Crystal; Method; Remark; Result
1T-PdTe₂(0001)/cubic SrTe(100) interface; r²SCAN+rVV10; this method failed a lab check: work of separation; work of interfacial separation 0.421 J/m^2
tetragonal MoSi₂(001)/palmierite-type Ba₃V₂O₈(01-12) interface; r²SCAN+rVV10; this method failed a lab check: work of separation; work of interfacial separation 1.04 J/m^2
tetragonal Sr₂TiO₄(001)/kesterite Cu₂ZnSnS₄(001) interface, lattice match 2; r²SCAN+rVV10; -; "work of interfacial separation 1.23 J/m^2; minimum interfacial distance 2.01 angstrom; interface dipole barrier -2.13 eV"
cubic TiC(100)/perovskite GdGaO₃(001) interface; r²SCAN+rVV10; this method failed a lab check: work of separation; work of interfacial separation 1.64 J/m^2